We ran HSE06 ΔSCF on r2SCAN+rVV10 geometries on a surface Si atom (bonded to 3 N, and to Cl of the adsorbate; 0.3 Å below the adsorbate-free surface's top heavy atom) beside reacted SiCl4 (split into Cl3Si (on N and Si) and Cl (on Si)) on bare (0001) face of beta-Si$_3$N$_4$ (0.67 nm⁻² coverage) (remark: its lab check passed, but had no case like this; the surface is metastable, as it has a lower form; other products may be lower) and found that its silicon 2p3/2 ionisation energy referred to the adsorbate-free surface's vacuum level after calibration against a single measured line is 107.41 eV and its ΔE$_B$(Si 2p3/2) relative to the substrate line is 0.60 eV.
We ran r²SCAN on a Ga atom (bonded to 4 O; 2.83 Å from the defect) at interstitial H (charge -1; as H on metal; nearest metals Ga at 1.7 Å, Ga at 1.7 Å, Ga at 2.8 Å, Ga at 3.1 Å and Zn at 3.3 Å) in amorphous indium gallium zinc oxide with an atomic ratio of In:Ga:Zn = 2:1:1 (remark: such values missed their lab check; a learned potential made the glass; usually not the lowest form at this charge) and found that its ⁷¹Ga quadrupole coupling constant (C_Q) is 17.2 MHz and its asymmetry parameter of the nuclear quadrupole interaction is 0.46.
When thermal ALD of Ru on Ru(0001) from Ru(dmpd)2, then HI, then H2 (doses: 10 Pa for 2 s then 100 Pa for 10 s then 100 Pa for 10 s, with 5 s purges, dmpd: 2,4-dimethylpentadienyl) is calculated with a mean-field microkinetic model on r2SCAN+rVV10//rev-vdW-DF2 (worse than guessing on published processes) (remark: this model missed its lab check; the model has no sink for the precursor's carbon, so any that stays limits growth; no growth of Ru, with solid C favoured; that may be false, as this functional puts deposition too far uphill), the net per-cycle Ru growth at 100 °C is 0.057 atoms/nm² and the net per-cycle Ru growth at 200 °C is 0.095 atoms/nm².
When F at the C position in 4H-silicon carbide (4H, hex. C site, net charge +3, 1E+20 defects/cc, excl. free-carrier scattering, orientation avg.) is calculated with HSE06 (partly with r2SCAN force constants) + T-matrix and Boltzmann transport (remark: the same calculation in r2SCAN missed its lab check on dopants that give free carriers; the defect's scattering is probably a little low; rough, as a distortion around the defect is nearly unstable), the κ$_{lat}$ at room temperature with the defect modeled as a pure force-constant perturbation is 195 W/m·K.
When boron-doped wurtzite Al$_{0.67}$Sc$_{0.33}$N (12.5% of cation sites) (unstressed, one Al$_{26}$Sc$_{16}$B$_6$N$_{48}$ SQS, uniform polarity inversion across the flat-layer hexagonal state) is calculated with DFT-LDA (remark: the same calculation in r2SCAN+rVV10 missed its lab check; real films switch at far lower fields), the intrinsic coercive field from the maximum slope of the switching path, forward is 24.1 MV/cm and the intrinsic coercive field from the maximum slope of the switching path, backward is 24.8 MV/cm.
When gaseous SiHClBr (name: bromochlorosilyl radical) is calculated with r2SCAN-D4//ωB97X-D3(BJ), the adiabatic ionization potential is 7.84 eV.
We ran r²SCAN on an O atom (bonded to 1 In, 1 Ga and 1 Zn; 2.32 Å from the defect) at an O vacancy holding two H (charge 0; as two H on metals; the missing O was bonded to 2 Ga and 1 Zn; nearest metals Zn at 1.8 Å, Ga at 2.0 Å, Ga at 2.2 Å, In at 3.6 Å and Zn at 3.7 Å) in a-InGaZnO$_4$ cooled at a rate of 270 × 10¹² K/s (remark: such values missed their lab check; a learned potential made the glass; includes a lasting rearrangement of the glass) and found that its ¹⁷O quadrupolar coupling constant C_Q is -5.61 MHz and its asymmetry parameter of the nuclear quadrupole interaction is 0.49.
We ran RPBE + harmonic transition-state theory on rescaled rev-vdW-DF2 geometries and vibrations on outward Cl diffusion at NiSi$_2$(111) (Si-terminated) (2.0 × 10¹⁴ Cl atoms/cm², migration from the most favorable site 2.58–5.16 Å deep to the most favorable one no deeper than 2.58 Å) (remark: not checked against measurements; a whole plane shifted sideways, so it may depend on the slab's size) and found that its common logarithm of the first-order rate constant (s⁻¹) at 200 °C is 9.6, its common logarithm of the first-order rate constant (s⁻¹) at 300 °C is 10.2 and its common logarithm of the first-order rate constant (s⁻¹) at 400 °C is 10.6.
When cubic tantalum (Im$\bar{3}$m, cubic) is calculated with PBEsol + Boltzmann transport (remark: the mean free path is too short for Boltzmann transport to be reliable), the electron mean free path at 295 K, ρλ/ρ$_{ph}$ is 3.40 nm and the current-weighted electron MFP at 295 K is 3.79 nm.
When substoichiometric polar Pca2_1 Hf$_{0.5}$Zr$_{0.5}$O$_2$ with uncompensated oxygen vacancies occupying 1.56% of the O sublattice ((001) film, biaxial strain ε = +2%, one quasi-random cation arrangement in a Hf$_{16}$Zr$_{16}$O$_{63}$ cell) is calculated with r2SCAN+rVV10 (remark: not checked against measurements), the a lattice parameter is 5.354 Å, the lattice constant b is 5.140 Å and the c-axis length is 4.995 Å.
When the reaction B-N + H2O → B-OH + H-N of one molecule with one B-N bond in a-SiBCN containing 8 at.% H (Si$_{28}$B$_{24}$N$_{54}$C$_8$H$_{10}$ cell) (cleaving one typical 1.49 Å bond, attacked B center with 2 N and 1 C ligands, leaving N linked to 1 B and 2 Si, angles to the bond at the leaving atom 104° and 129°) is calculated with PBE0-D3(BJ) on r2SCAN+rVV10 geometries (remark: the glass is a bond-switching model; this glass's gap and easiest reactions may be those of defects), the calculated E$_{LUMO}$ − E$_{HOMO}$ at Γ for the starting cell without the molecule is 4.30 eV, the calculated Γ-point electronic gap of the cell in the initial state (molecule in place, not yet reacted) is 4.29 eV, the calculated band gap E$_g$ at Γ for the transition structure is 4.28 eV and the calculated Γ-point band gap of the product supercell is 4.31 eV.
We ran GGA-PBEsol on w-GaN with 18.8% Ge and 6.25% compensating vacancies on the cation sublattice (0 GPa, Ga$_{36}$Ge$_9$N$_{48}$ quasirandom supercell, single configuration, one polar domain) (remark: the same calculation in r2SCAN+rVV10 missed its lab check) and found that its d33 piezoelectric coefficient is 3.0 pm/V, its d31 piezoelectric coefficient is -1.6 pm/V, its d15 piezoelectric coefficient is -3.5 pm/V and its effective d33,f of a film clamped by its substrate, along c is 2.25 pm/V.
When hexagonal ZrIrSn (P$\bar{6}$2m, hexagonal) (r2SCAN-relaxed structure) is calculated with r2SCAN + SOC, the ρλ along the a axis at constant λ is 427 ×10⁻¹⁶ Ω m², the ρλ along the c axis at constant λ is 14.3 ×10⁻¹⁶ Ω m² and the ρ·λ (constant-MFP model, with ρ taken as 3/Tr σ) is 40.3 ×10⁻¹⁶ Ω m².
When a Ga atom (neighbours O at 1.86, 1.91, 1.92, 1.94 and 1.98 Å; nearest metal Zn at 2.74 Å; 4.76 Å from the defect) at an O vacancy holding one H (charge 0; as H on metal; the missing O was bonded to 1 In and 3 Ga; nearest metals Ga at 1.8 Å, Ga at 2.0 Å, Ga at 2.4 Å, In at 2.5 Å and Ga at 3.3 Å) in amorphous indium gallium zinc oxide with an atomic ratio of In:Ga:Zn = 1:4:1 is calculated with HSE06 on r2SCAN geometries (remark: not checked against measurements; a learned potential made the glass; this method's Ga and In couplings were 30 to 70% too small in two measured radicals; the isotropic part lacks core polarization; this form is never the stable one in HSE06), the isotropic ⁶⁹Ga hyperfine interaction A$_{iso}$ is 41.7 MHz, the gallium-69 principal hyperfine value of least magnitude is 38.9 MHz, the intermediate-magnitude principal component of the gallium-69 hyperfine interaction is 39.4 MHz and the gallium-69 principal hyperfine parameter A of largest magnitude is 46.9 MHz.
When an Al atom (in C3H10AlN; bonded to H and N, and to Ni and Si of the surface) of reacted AlH3(NMe3) (split into C3H11AlN (on Ni and Si) and H (on Si)) on bare Pnma-NiSi(010) (shortest cell edge along b) (0.89 nm⁻² coverage) is calculated with r2SCAN ΔSCF on r2SCAN+rVV10 geometries (remark: not checked against measurements; the thin slab distorts; the surface is metastable, as it has a lower form; other products may be lower), the core-level Al 2p3/2 binding-energy shift (relative to Al bonded to 3 H and N in gaseous AlH3(NMe3), after adding the adsorbate-free surface's work function) is -0.16 eV, the initial-state part of the Al 2p3/2 shift (relative to Al bonded to 3 H and N in gaseous AlH3(NMe3), after adding the adsorbate-free surface's work function) is 3.07 eV and the final-state (screening) part of the Al 2p3/2 shift (relative to Al bonded to 3 H and N in gaseous AlH3(NMe3), after adding the adsorbate-free surface's work function) is -3.23 eV.
We ran DD-r2SCAN on a Ru interstitial defect in monoclinic hafnium oxide (net spin moment: 0 μB for charge 0, 1 μB for charge -1, metastable defect configuration for charge -1) (remark: one charge is never the lowest (negative U); the host also self-traps holes; such values missed their lab check) and found that its E$_{em}$^vert (h⁺ capture, initial q = -1) is 5.39 eV and its vertical photoionization energy for hole emission from charge state 0 is 6.55 eV.